Relaxed structures from a DFT study of RhCl3 adsorbed on Si-terminated MnP-type RhSi(011) (axes b < a < c) precovered with 15.2 H per nm²

They can include metastable forms and reference structures, such as a clean host or a free molecule. Learned potentials proposed many of the starting structures, and made any amorphous part.

A slab (Cl3H24Rh49Si48), relaxed in rev-vdW-DF2 with the first 48 atoms held:
124
Lattice="13.2151 0 0 -5.5688 11.9845 0 0 0 25" pbc="T T F"
Si 12.645 1.027 6
Si 5.431 1.414 6
Si 7.949 4.023 6
Si 0.735 4.41 6
Si 3.253 7.019 6
Si 9.255 7.406 6
Si -1.443 10.016 6
Si 4.559 10.403 6
Rh 10.353 0.718 6.726
Rh 1.421 2.201 6.726
Rh 5.657 3.714 6.726
Rh 9.94 5.197 6.726
Rh 0.961 6.71 6.726
Rh 5.244 8.194 6.726
Rh -3.735 9.707 6.726
Rh 0.548 11.19 6.726
Rh 3.475 0.243 6.992
Rh 7.711 1.756 6.992
Rh -1.221 3.239 6.992
Rh 3.015 4.752 6.992
Rh 7.298 6.235 6.992
Rh -1.681 7.748 6.992
Rh 2.602 9.231 6.992
Rh 6.838 10.744 6.992
Si 3.701 2.543 7.718
Si 9.702 2.93 7.718
Si -0.995 5.539 7.718
Si 5.006 5.926 7.718
Si 7.524 8.535 7.718
Si 0.31 8.922 7.718
Si 2.828 11.531 7.718
Si -4.386 11.918 7.718
Si 0.161 2.173 8.795
Si 6.162 2.559 8.795
Si 8.68 5.169 8.795
Si 1.466 5.556 8.795
Si 3.984 8.165 8.795
Si -3.23 8.552 8.795
Si -0.712 11.161 8.795
Si 5.289 11.548 8.795
Rh 6.848 0.35 9.521
Rh 11.084 1.863 9.521
Rh 2.152 3.346 9.521
Rh 6.388 4.859 9.521
Rh -2.544 6.343 9.521
Rh 1.692 7.856 9.521
Rh 5.975 9.339 9.521
Rh -3.004 10.852 9.521
Rh 4.241 1.404 9.749
Rh 8.05 7.379 9.749
Rh 8.438 2.925 9.762
Rh -0.463 4.384 9.753
Rh 3.738 5.922 9.755
Rh -0.965 8.908 9.766
Rh 3.346 10.379 9.771
Rh 7.565 11.903 9.769
Si 9.11 0.721 10.433
Si 1.95 1.085 10.406
Si 4.405 3.728 10.426
Si 10.482 4.063 10.426
Si -0.278 6.714 10.41
Si 5.776 7.075 10.419
Si 8.241 9.693 10.47
Si 1.046 10.051 10.512
Si 0.89 3.261 11.647
Si 6.868 3.68 11.647
Si 9.399 6.255 11.615
Si 2.162 6.676 11.646
Si -2.496 9.708 11.622
Si 5.617 0.26 11.671
Si 11.555 0.653 11.664
Si 4.721 9.27 11.661
Rh 3.29 0.056 12.181
Rh 11.782 2.966 12.247
Rh 7.096 5.992 12.229
Rh 7.589 1.467 12.257
Rh 2.881 4.445 12.272
Rh -1.802 7.403 12.307
Rh 2.403 8.978 12.302
Rh 6.739 10.42 12.295
Rh 0.597 0.97 12.381
Rh 4.918 2.459 12.369
Rh 9.124 3.971 12.378
Rh 0.2 5.426 12.357
Rh 4.414 6.951 12.366
Rh 4.023 11.425 12.395
Rh 8.774 8.461 12.463
Rh -0.277 9.976 12.482
Si 9.807 1.806 13.297
Si 2.651 2.17 13.276
Si 5.111 4.823 13.295
Si -2.027 5.093 13.307
Si 0.475 7.778 13.295
Si 6.443 8.142 13.275
Si -4.193 10.879 13.318
Si 1.791 11.167 13.322
H -2.994 7.945 13.397
H 3.591 0.129 13.732
H 7.416 1.617 13.824
H -1.216 2.87 13.811
H 2.743 4.622 13.837
H 7.351 5.944 13.792
H 0.578 1.335 13.937
H 5.236 2.704 13.915
H 9.16 4.323 13.937
H 0.495 5.531 13.923
H 4.425 7.274 13.93
H -1.695 7.457 13.89
H 2.655 8.934 13.86
H 6.636 10.531 13.881
H 4.307 11.543 13.963
H 8.824 8.842 14.275
H 9.981 1.721 14.776
H 2.522 2.237 14.761
H 5.311 4.745 14.772
H -2.167 5.235 14.785
H 0.622 7.65 14.773
H 6.322 8.214 14.757
H 1.556 11.289 14.791
Cl -1.255 9.983 14.892
H -3.899 11.388 14.988
Rh -3.64 9.815 15.334
Cl -3.213 7.759 16.339
Cl 7.487 10.028 16.289

A slab (Cl3H24Rh49Si48), relaxed in rev-vdW-DF2 with the first 48 atoms held:
124
Lattice="13.2151 0 0 -5.5688 11.9845 0 0 0 25" pbc="T T F"
Si 12.645 1.027 6
Si 5.431 1.414 6
Si 7.949 4.023 6
Si 0.735 4.41 6
Si 3.253 7.019 6
Si 9.255 7.406 6
Si -1.443 10.016 6
Si 4.559 10.403 6
Rh 10.353 0.718 6.726
Rh 1.421 2.201 6.726
Rh 5.657 3.714 6.726
Rh 9.94 5.197 6.726
Rh 0.961 6.71 6.726
Rh 5.244 8.194 6.726
Rh -3.735 9.707 6.726
Rh 0.548 11.19 6.726
Rh 3.475 0.243 6.992
Rh 7.711 1.756 6.992
Rh -1.221 3.239 6.992
Rh 3.015 4.752 6.992
Rh 7.298 6.235 6.992
Rh -1.681 7.748 6.992
Rh 2.602 9.231 6.992
Rh 6.838 10.744 6.992
Si 3.701 2.543 7.718
Si 9.702 2.93 7.718
Si -0.995 5.539 7.718
Si 5.006 5.926 7.718
Si 7.524 8.535 7.718
Si 0.31 8.922 7.718
Si 2.828 11.531 7.718
Si -4.386 11.918 7.718
Si 0.161 2.173 8.795
Si 6.162 2.559 8.795
Si 8.68 5.169 8.795
Si 1.466 5.556 8.795
Si 3.984 8.165 8.795
Si -3.23 8.552 8.795
Si -0.712 11.161 8.795
Si 5.289 11.548 8.795
Rh 6.848 0.35 9.521
Rh 11.084 1.863 9.521
Rh 2.152 3.346 9.521
Rh 6.388 4.859 9.521
Rh -2.544 6.343 9.521
Rh 1.692 7.856 9.521
Rh 5.975 9.339 9.521
Rh -3.004 10.852 9.521
Rh -0.96 8.896 9.729
Rh 7.565 11.922 9.736
Rh 4.228 1.405 9.78
Rh 8.44 2.925 9.782
Rh -0.464 4.38 9.803
Rh 3.745 5.93 9.806
Rh 8.057 7.386 9.797
Rh 3.342 10.382 9.787
Si 4.397 3.729 10.442
Si -0.248 6.705 10.427
Si 5.78 7.061 10.445
Si 9.113 0.712 10.472
Si 1.921 1.087 10.457
Si 10.467 4.063 10.467
Si 8.236 9.725 10.451
Si 1.038 10.054 10.492
Si 11.532 0.722 11.603
Si 0.927 3.267 11.611
Si 6.871 3.692 11.616
Si 9.431 6.276 11.609
Si 2.188 6.714 11.638
Si 4.684 9.294 11.606
Si -2.508 9.69 11.617
Si 5.599 0.29 11.662
Rh 3.264 0.016 12.243
Rh -1.764 7.456 12.181
Rh 6.692 10.473 12.176
Rh 7.578 1.466 12.287
Rh 2.393 8.991 12.325
Rh 4.907 2.467 12.398
Rh 11.784 3.005 12.434
Rh 2.909 4.485 12.412
Rh 7.111 6.006 12.4
Rh 8.762 8.448 12.415
Rh -0.259 10.009 12.439
Rh 0.62 0.998 12.519
Rh 9.151 3.985 12.502
Rh 0.204 5.449 12.479
Rh 4.461 7.005 12.461
Rh 4.024 11.47 12.529
Si 6.486 8.261 13.202
Si 0.442 7.825 13.287
Si -4.281 10.811 13.279
Si 9.808 1.818 13.409
Si 2.685 2.15 13.352
Si 5.151 4.811 13.355
Si -2.055 5.279 13.356
H 5.452 10.944 13.421
Si 1.745 11.2 13.367
H -0.325 2.049 13.495
H 1.531 4.951 13.455
H 8.149 5.002 13.468
H -1.824 7.707 13.741
H 7.326 1.539 13.849
H -2.047 11.85 13.801
H 2.58 8.827 13.883
H 5.188 2.579 13.967
H -1.45 3.147 14.003
H 3.105 4.665 13.974
H 7.208 6.274 13.952
H 0.491 0.34 14.051
H 9.002 3.506 14.062
H -0.116 5.296 14.065
H 4.385 7.227 14.054
H 9.269 8.085 14.124
H 3.6 11.163 14.078
H 2.519 2.238 14.835
H 5.387 4.677 14.824
H -2.366 5.475 14.802
H 0.513 7.726 14.777
H 1.375 11.301 14.813
H 10.016 1.605 14.873
Rh -4.208 9.455 15.07
Cl -1.92 9.697 15.203
Cl 6.647 8.717 15.328
Cl -4.455 10.772 16.933

A slab (Cl3H24Rh49Si48), relaxed in rev-vdW-DF2 with the first 48 atoms held:
124
Lattice="13.2151 0 0 -5.5688 11.9845 0 0 0 25" pbc="T T F"
Si 12.645 1.027 6
Si 5.431 1.414 6
Si 7.949 4.023 6
Si 0.735 4.41 6
Si 3.253 7.019 6
Si 9.255 7.406 6
Si -1.443 10.016 6
Si 4.559 10.403 6
Rh 10.353 0.718 6.726
Rh 1.421 2.201 6.726
Rh 5.657 3.714 6.726
Rh 9.94 5.197 6.726
Rh 0.961 6.71 6.726
Rh 5.244 8.194 6.726
Rh -3.735 9.707 6.726
Rh 0.548 11.19 6.726
Rh 3.475 0.243 6.992
Rh 7.711 1.756 6.992
Rh -1.221 3.239 6.992
Rh 3.015 4.752 6.992
Rh 7.298 6.235 6.992
Rh -1.681 7.748 6.992
Rh 2.602 9.231 6.992
Rh 6.838 10.744 6.992
Si 3.701 2.543 7.718
Si 9.702 2.93 7.718
Si -0.995 5.539 7.718
Si 5.006 5.926 7.718
Si 7.524 8.535 7.718
Si 0.31 8.922 7.718
Si 2.828 11.531 7.718
Si -4.386 11.918 7.718
Si 0.161 2.173 8.795
Si 6.162 2.559 8.795
Si 8.68 5.169 8.795
Si 1.466 5.556 8.795
Si 3.984 8.165 8.795
Si -3.23 8.552 8.795
Si -0.712 11.161 8.795
Si 5.289 11.548 8.795
Rh 6.848 0.35 9.521
Rh 11.084 1.863 9.521
Rh 2.152 3.346 9.521
Rh 6.388 4.859 9.521
Rh -2.544 6.343 9.521
Rh 1.692 7.856 9.521
Rh 5.975 9.339 9.521
Rh -3.004 10.852 9.521
Rh 8.046 7.373 9.737
Rh 4.237 1.402 9.756
Rh 8.439 2.929 9.766
Rh -0.464 4.381 9.752
Rh 3.738 5.924 9.754
Rh -0.953 8.917 9.767
Rh 3.345 10.378 9.772
Rh 7.565 11.906 9.766
Si 9.109 0.727 10.431
Si 1.95 1.081 10.416
Si 4.405 3.731 10.429
Si 10.481 4.071 10.437
Si -0.269 6.713 10.397
Si 5.775 7.078 10.419
Si 8.23 9.694 10.47
Si 1.045 10.053 10.508
Si 5.603 0.297 11.635
Si 9.405 6.277 11.646
Si 2.153 6.677 11.648
Si -2.52 9.695 11.634
Si 11.563 0.676 11.661
Si 0.89 3.257 11.655
Si 6.872 3.674 11.657
Si 4.709 9.263 11.664
Rh 3.292 0.03 12.208
Rh 7.091 5.994 12.214
Rh -1.792 7.443 12.176
Rh 7.582 1.45 12.287
Rh 11.783 2.983 12.264
Rh 2.88 4.447 12.269
Rh 2.374 8.984 12.319
Rh 6.717 10.429 12.287
Rh 0.599 0.965 12.388
Rh 4.91 2.461 12.377
Rh 9.123 3.98 12.389
Rh 0.198 5.423 12.355
Rh 4.404 6.957 12.363
Rh 8.766 8.47 12.408
Rh 4.047 11.431 12.377
Rh -0.269 10.019 12.528
Si 9.817 1.826 13.305
Si 2.651 2.167 13.283
Si 5.109 4.829 13.29
Si -2.029 5.173 13.29
Si 0.414 7.747 13.292
Si 6.462 8.146 13.264
Si -4.231 10.846 13.313
Si 1.894 11.185 13.389
H -2.017 7.56 13.739
H 3.584 0.022 13.76
H 7.403 1.63 13.849
H -1.22 2.915 13.829
H 2.734 4.615 13.835
H 7.334 5.945 13.778
H 0.577 1.315 13.946
H 5.218 2.668 13.929
H 0.49 5.526 13.921
H 4.429 7.285 13.924
H 2.588 8.905 13.884
H 6.624 10.53 13.884
H 0.17 10.814 13.859
H 4.433 11.556 13.922
H 9.146 4.294 13.956
H 9.033 8.755 14.193
H 6.333 8.188 14.745
H 9.989 1.704 14.782
H 2.514 2.244 14.768
H 5.312 4.749 14.767
H -2.191 5.333 14.763
H 0.544 7.641 14.773
H 1.817 11.323 14.88
H -3.853 11.362 14.956
Cl -1.513 9.688 15.149
Rh -3.861 9.789 15.39
Cl 7.194 10.25 16.096
Cl 9.411 7.764 16.518

A slab (Cl3H24Rh49Si48), relaxed in rev-vdW-DF2 with the first 48 atoms held:
124
Lattice="13.2151 0 0 -5.5688 11.9845 0 0 0 25" pbc="T T F"
Si 12.645 1.027 6
Si 5.431 1.414 6
Si 7.949 4.023 6
Si 0.735 4.41 6
Si 3.253 7.019 6
Si 9.255 7.406 6
Si -1.443 10.016 6
Si 4.559 10.403 6
Rh 10.353 0.718 6.726
Rh 1.421 2.201 6.726
Rh 5.657 3.714 6.726
Rh 9.94 5.197 6.726
Rh 0.961 6.71 6.726
Rh 5.244 8.194 6.726
Rh -3.735 9.707 6.726
Rh 0.548 11.19 6.726
Rh 3.475 0.243 6.992
Rh 7.711 1.756 6.992
Rh -1.221 3.239 6.992
Rh 3.015 4.752 6.992
Rh 7.298 6.235 6.992
Rh -1.681 7.748 6.992
Rh 2.602 9.231 6.992
Rh 6.838 10.744 6.992
Si 3.701 2.543 7.718
Si 9.702 2.93 7.718
Si -0.995 5.539 7.718
Si 5.006 5.926 7.718
Si 7.524 8.535 7.718
Si 0.31 8.922 7.718
Si 2.828 11.531 7.718
Si -4.386 11.918 7.718
Si 0.161 2.173 8.795
Si 6.162 2.559 8.795
Si 8.68 5.169 8.795
Si 1.466 5.556 8.795
Si 3.984 8.165 8.795
Si -3.23 8.552 8.795
Si -0.712 11.161 8.795
Si 5.289 11.548 8.795
Rh 6.848 0.35 9.521
Rh 11.084 1.863 9.521
Rh 2.152 3.346 9.521
Rh 6.388 4.859 9.521
Rh -2.544 6.343 9.521
Rh 1.692 7.856 9.521
Rh 5.975 9.339 9.521
Rh -3.004 10.852 9.521
Rh 4.232 1.399 9.768
Rh 8.436 2.92 9.763
Rh -0.465 4.386 9.773
Rh 3.733 5.919 9.771
Rh 8.056 7.383 9.772
Rh -0.959 8.912 9.787
Rh 3.36 10.39 9.774
Rh 7.558 11.89 9.802
Si 1.951 1.071 10.443
Si 4.394 3.72 10.415
Si 10.473 4.074 10.44
Si -0.28 6.704 10.437
Si 5.781 7.072 10.422
Si 1.084 10.069 10.436
Si 9.116 0.721 10.463
Si 8.239 9.679 10.515
Si 11.543 0.686 11.636
Si 0.871 3.257 11.618
Si 6.874 3.658 11.625
Si 9.427 6.284 11.638
Si 2.122 6.711 11.615
Si 4.696 9.305 11.588
Si -2.511 9.745 11.608
Si 5.601 0.287 11.654
Rh 7.092 6.001 12.244
Rh 3.293 0.033 12.276
Rh 7.574 1.46 12.299
Rh 11.775 2.977 12.274
Rh 2.39 8.991 12.284
Rh 0.583 0.966 12.413
Rh 4.878 2.473 12.402
Rh 9.11 3.957 12.407
Rh 2.849 4.473 12.369
Rh 4.389 6.992 12.366
Rh -1.796 7.461 12.362
Rh -0.275 9.955 12.407
Rh 0.167 5.466 12.475
Rh 8.78 8.554 12.537
Rh 6.699 10.424 12.528
Rh 4.007 11.457 12.502
Si 5.117 4.807 13.159
Si 6.389 8.121 13.221
Si 9.812 1.851 13.344
Si 2.638 2.147 13.319
Si -2.087 5.133 13.343
Si 0.467 7.853 13.345
H -2.826 8.462 13.261
Si 1.734 11.18 13.344
Si -4.196 10.897 13.378
H 1.494 4.971 13.45
H 5.319 10.97 13.516
H -1.247 2.818 13.834
H 2.596 8.882 13.845
H -2.009 11.926 13.831
H 7.388 1.609 13.861
H 2.979 4.645 13.932
H 7.69 5.721 13.896
H -1.768 7.346 13.933
H 4.407 7.452 13.914
H 0.513 1.21 13.994
H 5.094 2.415 13.992
H 8.974 3.978 14.008
H -0.431 10.132 13.991
H -0.133 5.208 14.054
H 6.919 10.618 14.082
H 3.663 11.238 14.074
H 10.002 1.705 14.817
H 2.458 2.267 14.797
H -2.353 5.244 14.806
H 0.659 7.686 14.816
H -3.92 10.774 14.838
H 1.463 11.293 14.806
Rh 6.885 6.766 15.002
Cl 8.768 8.039 15.109
Cl 5.348 4.904 15.307
Cl 6.271 7.568 17.051

A slab (Cl3H24Rh49Si48), relaxed in rev-vdW-DF2 with the first 48 atoms held:
124
Lattice="13.2151 0 0 -5.5688 11.9845 0 0 0 25" pbc="T T F"
Si 12.645 1.027 6
Si 5.431 1.414 6
Si 7.949 4.023 6
Si 0.735 4.41 6
Si 3.253 7.019 6
Si 9.255 7.406 6
Si -1.443 10.016 6
Si 4.559 10.403 6
Rh 10.353 0.718 6.726
Rh 1.421 2.201 6.726
Rh 5.657 3.714 6.726
Rh 9.94 5.197 6.726
Rh 0.961 6.71 6.726
Rh 5.244 8.194 6.726
Rh -3.735 9.707 6.726
Rh 0.548 11.19 6.726
Rh 3.475 0.243 6.992
Rh 7.711 1.756 6.992
Rh -1.221 3.239 6.992
Rh 3.015 4.752 6.992
Rh 7.298 6.235 6.992
Rh -1.681 7.748 6.992
Rh 2.602 9.231 6.992
Rh 6.838 10.744 6.992
Si 3.701 2.543 7.718
Si 9.702 2.93 7.718
Si -0.995 5.539 7.718
Si 5.006 5.926 7.718
Si 7.524 8.535 7.718
Si 0.31 8.922 7.718
Si 2.828 11.531 7.718
Si -4.386 11.918 7.718
Si 0.161 2.173 8.795
Si 6.162 2.559 8.795
Si 8.68 5.169 8.795
Si 1.466 5.556 8.795
Si 3.984 8.165 8.795
Si -3.23 8.552 8.795
Si -0.712 11.161 8.795
Si 5.289 11.548 8.795
Rh 6.848 0.35 9.521
Rh 11.084 1.863 9.521
Rh 2.152 3.346 9.521
Rh 6.388 4.859 9.521
Rh -2.544 6.343 9.521
Rh 1.692 7.856 9.521
Rh 5.975 9.339 9.521
Rh -3.004 10.852 9.521
Rh 8.047 7.371 9.739
Rh 4.231 1.394 9.764
Rh 8.432 2.921 9.754
Rh -0.458 4.389 9.768
Rh 3.732 5.917 9.77
Rh -0.957 8.92 9.772
Rh 3.354 10.386 9.759
Rh 7.564 11.901 9.772
Si 9.105 0.734 10.433
Si 1.955 1.064 10.435
Si 4.396 3.72 10.425
Si 10.477 4.066 10.435
Si -0.282 6.716 10.435
Si 5.774 7.067 10.412
Si 1.08 10.066 10.433
Si 8.241 9.682 10.483
Si 0.878 3.233 11.621
Si 6.859 3.667 11.639
Si 9.408 6.29 11.644
Si 2.14 6.7 11.627
Si 4.671 9.294 11.614
Si 5.577 0.289 11.66
Si 11.544 0.681 11.659
Si -2.559 9.671 11.682
Rh 7.081 5.981 12.24
Rh 7.57 1.467 12.266
Rh 11.777 2.972 12.263
Rh -1.817 7.448 12.26
Rh 2.376 8.991 12.275
Rh 6.684 10.437 12.306
Rh -2.302 11.975 12.26
Rh 0.589 0.948 12.395
Rh 4.875 2.46 12.394
Rh 9.119 3.981 12.385
Rh 2.864 4.452 12.364
Rh 0.192 5.431 12.436
Rh 4.395 6.971 12.371
Rh -0.284 9.969 12.383
Rh 4.005 11.444 12.387
Rh 8.727 8.477 12.456
Si 6.405 8.186 13.115
Si 9.797 1.824 13.303
Si 2.639 2.114 13.313
Si 5.117 4.814 13.265
Si -2.051 5.157 13.301
Si 0.4 7.829 13.301
Si -4.275 10.807 13.334
Si 1.769 11.164 13.305
H 1.488 4.901 13.441
H 7.425 1.65 13.831
H -1.223 2.867 13.824
H -2.087 7.617 13.814
H 2.571 8.933 13.843
H -2.095 11.849 13.825
H 3.002 4.604 13.929
H 7.51 5.765 13.858
H 4.343 7.351 13.926
H -0.256 10.306 13.944
H 6.539 10.618 13.871
H 0.555 1.194 13.974
H 5.14 2.472 13.97
H 9.162 4.377 13.952
H 0.075 5.326 14.039
H 4.286 11.579 13.955
H 8.673 8.069 14.376
H 9.962 1.735 14.784
H 2.472 2.241 14.792
H -2.171 5.262 14.772
H 0.578 7.688 14.777
H 6.285 8.296 14.792
H -4.074 10.667 14.807
H 1.6 11.289 14.782
Rh 7.478 7.163 14.946
Cl 5.364 4.816 15.357
Cl 8.838 5.551 15.923
Cl 7.534 8.345 16.922

A slab (Cl3H24Rh49Si48), relaxed in rev-vdW-DF2 with the first 48 atoms held:
124
Lattice="13.2151 0 0 -5.5688 11.9845 0 0 0 25" pbc="T T F"
Si 12.645 1.027 6
Si 5.431 1.414 6
Si 7.949 4.023 6
Si 0.735 4.41 6
Si 3.253 7.019 6
Si 9.255 7.406 6
Si -1.443 10.016 6
Si 4.559 10.403 6
Rh 10.353 0.718 6.726
Rh 1.421 2.201 6.726
Rh 5.657 3.714 6.726
Rh 9.94 5.197 6.726
Rh 0.961 6.71 6.726
Rh 5.244 8.194 6.726
Rh -3.735 9.707 6.726
Rh 0.548 11.19 6.726
Rh 3.475 0.243 6.992
Rh 7.711 1.756 6.992
Rh -1.221 3.239 6.992
Rh 3.015 4.752 6.992
Rh 7.298 6.235 6.992
Rh -1.681 7.748 6.992
Rh 2.602 9.231 6.992
Rh 6.838 10.744 6.992
Si 3.701 2.543 7.718
Si 9.702 2.93 7.718
Si -0.995 5.539 7.718
Si 5.006 5.926 7.718
Si 7.524 8.535 7.718
Si 0.31 8.922 7.718
Si 2.828 11.531 7.718
Si -4.386 11.918 7.718
Si 0.161 2.173 8.795
Si 6.162 2.559 8.795
Si 8.68 5.169 8.795
Si 1.466 5.556 8.795
Si 3.984 8.165 8.795
Si -3.23 8.552 8.795
Si -0.712 11.161 8.795
Si 5.289 11.548 8.795
Rh 6.848 0.35 9.521
Rh 11.084 1.863 9.521
Rh 2.152 3.346 9.521
Rh 6.388 4.859 9.521
Rh -2.544 6.343 9.521
Rh 1.692 7.856 9.521
Rh 5.975 9.339 9.521
Rh -3.004 10.852 9.521
Rh 8.048 7.372 9.726
Rh 4.234 1.395 9.761
Rh 8.432 2.927 9.752
Rh -0.47 4.387 9.758
Rh 3.739 5.923 9.761
Rh -0.957 8.925 9.772
Rh 3.366 10.391 9.76
Rh 7.565 11.911 9.768
Si 9.102 0.735 10.436
Si 1.958 1.072 10.438
Si 4.409 3.723 10.428
Si 10.472 4.082 10.421
Si 5.78 7.074 10.406
Si 1.089 10.069 10.427
Si -0.315 6.716 10.476
Si 8.234 9.699 10.452
Si 0.891 3.266 11.649
Si 9.435 6.29 11.647
Si 2.169 6.682 11.645
Si 4.722 9.279 11.641
Si 5.588 0.275 11.661
Si 11.561 0.683 11.661
Si 6.847 3.667 11.652
Si -2.528 9.669 11.723
Rh 11.777 3.009 12.244
Rh 7.088 5.994 12.195
Rh 2.415 8.992 12.232
Rh 3.271 0.002 12.26
Rh 7.572 1.453 12.274
Rh 2.876 4.452 12.255
Rh -1.767 7.456 12.34
Rh 6.702 10.447 12.291
Rh 0.595 0.967 12.394
Rh 4.893 2.448 12.382
Rh 9.091 3.958 12.369
Rh 0.242 5.471 12.401
Rh 4.421 6.96 12.361
Rh 8.725 8.456 12.386
Rh -0.262 9.962 12.384
Rh 4.027 11.448 12.383
Si 6.444 8.155 13.246
Si 9.799 1.832 13.298
Si 2.651 2.168 13.298
Si 5.106 4.817 13.279
Si -2.108 5.166 13.287
Si 0.481 7.852 13.318
Si -4.271 10.793 13.307
Si 1.78 11.149 13.294
H 7.404 1.606 13.838
H -1.179 2.95 13.808
H 2.687 4.631 13.816
H 7.291 5.909 13.761
H 2.667 8.946 13.792
H -2.096 11.901 13.826
H 8.946 4.2 13.942
H 0.618 5.866 13.93
H 4.44 7.291 13.924
H 6.54 10.62 13.853
H 4.323 11.631 13.942
H 0.618 1.252 13.966
H 5.164 2.577 13.951
H -0.256 10.251 13.956
H -1.782 7.481 14.075
H 9.055 8.201 14.261
H 6.343 8.223 14.736
H 9.992 1.75 14.776
H 2.483 2.294 14.775
H 5.309 4.735 14.756
H 0.748 7.777 14.78
H -4.066 10.651 14.782
H 1.634 11.247 14.775
H 10.526 4.931 14.944
Rh -1.98 6.34 15.368
Cl 9.112 7.405 15.479
Cl -0.008 5.141 15.731
Cl -1.193 8.063 16.694
